DFT results

When orthorhombic BaZnSbTe4 in Pnnm, no. 58 is calculated with r2SCAN meta-GGA, the density is 5.12 g/cm^3, the energy relative to competing phases is 39 meV/atom and the cohesion energy is 2.95 eV/atom.
We ran r2SCAN meta-GGA on trigonal indium carbide (In3C2) in P-3m1, no. 164 and found that its density is 6.88 g/cm^3, its energy relative to competing phases is 854 meV/atom, its cohesion energy is 3.63 eV/atom and its density of states at the Fermi energy is 0.06 per eV per atom.
When MnRu4AlB2 in P-6m2 is calculated with r2SCAN meta-GGA, the density is 8.77 g/cm^3, the energy relative to competing phases is 189 meV/atom, the cohesion energy is 5.78 eV/atom and the density of states at the Fermi energy is 0.65 per eV per atom.
When monoclinic BeB2O4 in Cc, no. 9 is calculated with r2SCAN meta-GGA, the density is 3.17 g/cm^3, the energy relative to competing phases is 28 meV/atom and the cohesion energy is 6.61 eV/atom.
We ran r2SCAN meta-GGA on tetragonal indium gallium nitride (In2Ga3N5) in P42/mmc, no. 131 and found that its density is 6.40 g/cm^3, its energy relative to competing phases is 272 meV/atom and its cohesion energy is 3.89 eV/atom.
We ran r²SCAN+U on triclinic nickel tungsten oxide (Ni2WO5) in P-1, no. 2 and found that its density is 7.27 g/cm^3 and its energy relative to competing phases is 124 meV/atom.
When CoFeSc2AlO7 in P63mc is calculated with r²SCAN+U, the density is 4.31 g/cm^3 and the energy relative to competing phases is 50 meV/atom.
We ran r2SCAN meta-GGA on hexagonal Mo-Co-Pt compound MoCoPt2 in P63/mmc, no. 194 and found that its density is 15.00 g/cm^3, its energy relative to competing phases is 285 meV/atom, its cohesion energy is 5.43 eV/atom and its density of states at the Fermi energy is 0.55 per eV per atom.